First-principles data

crystal & space group & theory & result \\
\hline
TiCoB & Pnma & r²SCAN & ε″ (interband, 0.5 eV) 47; ε″ (interband, 0.75 eV) 37; ε″ (interband, 1 eV) 39; ε″ (interband, 1.25 eV) 38; ε″ (interband, 1.5 eV) 32; ε″ (interband, 2 eV) 29 \\
Sc6Ni7Zn16 & Fm-3m & r²SCAN & ε″ (interband, 0.5 eV) 123; ε″ (interband, 0.75 eV) 80; ε″ (interband, 1 eV) 49; ε″ (interband, 1.25 eV) 25; ε″ (interband, 1.5 eV) 15; ε″ (interband, 2 eV) 15 \\
ZnSc2Te4 & Fd-3m & r2SCAN+rVV10 & ε″ (interband, 3 eV) 6.4; ε″ (interband, 5 eV) 8.2 \\
Hf4Ti3 & #176 & r²SCAN & ε″ (interband, 0.5 eV) 47; ε″ (interband, 0.75 eV) 46; ε″ (interband, 1 eV) 43; ε″ (interband, 1.25 eV) 37; ε″ (interband, 1.5 eV) 32; ε″ (interband, 2 eV) 28 \\
Ni5ZnB2 & #71 & r²SCAN & ε″ (interband, 0.5 eV) 85; ε″ (interband, 0.75 eV) 72; ε″ (interband, 1 eV) 45; ε″ (interband, 1.25 eV) 32; ε″ (interband, 1.5 eV) 25; ε″ (interband, 2 eV) 17 \\
YCo6Si6 & P6/mmm & r²SCAN & ε″ (interband, 3 eV) 18; ε″ (interband, 5 eV) 14 \\
LaCu2Ga & #166 & r²SCAN & ε″ (interband, 3 eV) 7.5; ε″ (interband, 5 eV) 6.4 \\
Ti8NiPd3 & #123 & r²SCAN & ε″ (interband, 3 eV) 12; ε″ (interband, 5 eV) 11 \\
TaFeRuIr & Pmmm & r²SCAN & ε″ (interband, 0.5 eV) 61; ε″ (interband, 0.75 eV) 55; ε″ (interband, 1 eV) 42; ε″ (interband, 1.25 eV) 34; ε″ (interband, 1.5 eV) 26; ε″ (interband, 2 eV) 25 \\
PtGe & C2/m & r²SCAN & ε″ (interband, 3 eV) 19; ε″ (interband, 5 eV) 9.0 \\
Ca3Ni2In5 & P4/mbm & r²SCAN & ε″ (interband, 0.5 eV) 51; ε″ (interband, 0.75 eV) 57; ε″ (interband, 1 eV) 37; ε″ (interband, 1.25 eV) 34; ε″ (interband, 1.5 eV) 24; ε″ (interband, 2 eV) 18 \\
Zn2Sn & Imm2 & r²SCAN & ε″ (interband, 3 eV) 15; ε″ (interband, 5 eV) 2.7 \\
La2Ir2Al & #64 & r²SCAN & ε″ (interband, 0.5 eV) 56; ε″ (interband, 0.75 eV) 34; ε″ (interband, 1 eV) 28; ε″ (interband, 1.25 eV) 24; ε″ (interband, 1.5 eV) 23; ε″ (interband, 2 eV) 18 \\
HfTiCoRh & #216 & r²SCAN & ε″ (interband, 3 eV) 16; ε″ (interband, 5 eV) 16 \\
Sr2Rh3Ge5 & #72 & r²SCAN & ε″ (interband, 3 eV) 9.9; ε″ (interband, 5 eV) 8.4 \\
BaGaGe & #194 & r²SCAN & ε″ (interband, 0.5 eV) 11; ε″ (interband, 0.75 eV) 14; ε″ (interband, 1 eV) 8.0; ε″ (interband, 1.25 eV) 8.9; ε″ (interband, 1.5 eV) 8.8; ε″ (interband, 2 eV) 15 \\
BiPtGaO6 & P-31c & r²SCAN & ε″ (interband, 0.5 eV) 1.2; ε″ (interband, 0.75 eV) 6.4; ε″ (interband, 1 eV) 7.4; ε″ (interband, 1.25 eV) 12; ε″ (interband, 1.5 eV) 9.5; ε″ (interband, 2 eV) 3.2 \\
LaMnCuGe2 & #119 & r²SCAN & ε″ (interband, 0.5 eV) 12; ε″ (interband, 0.75 eV) 20; ε″ (interband, 1 eV) 26; ε″ (interband, 1.25 eV) 24; ε″ (interband, 1.5 eV) 19; ε″ (interband, 2 eV) 19 \\
Na5Sr3 & #123 & r²SCAN & ε″ (interband, 3 eV) 0.80; ε″ (interband, 5 eV) 0.76 \\
Ca3Rh2Ga9 & Immm & r²SCAN & ε″ (interband, 3 eV) 15; ε″ (interband, 5 eV) 7.9 \\
Sc3Mg3PtSi2 & #189 & r²SCAN & ε″ (interband, 3 eV) 11; ε″ (interband, 5 eV) 9.8 \\
LaRuPO & P4/nmm & r²SCAN & ε″ (interband, 0.5 eV) 0.07; ε″ (interband, 0.75 eV) 0.52; ε″ (interband, 1 eV) 2.7; ε″ (interband, 1.25 eV) 3.3; ε″ (interband, 1.5 eV) 4.7; ε″ (interband, 2 eV) 17 \\
Fe2NiRh & I4/mmm & r²SCAN & ε″ (interband, 0.5 eV) 18; ε″ (interband, 0.75 eV) 12; ε″ (interband, 1 eV) 20; ε″ (interband, 1.25 eV) 28; ε″ (interband, 1.5 eV) 30; ε″ (interband, 2 eV) 26 \\
Ni2PdB & #63 & r²SCAN & ε″ (interband, 0.5 eV) 95; ε″ (interband, 0.75 eV) 63; ε″ (interband, 1 eV) 42; ε″ (interband, 1.25 eV) 35; ε″ (interband, 1.5 eV) 28; ε″ (interband, 2 eV) 18 \\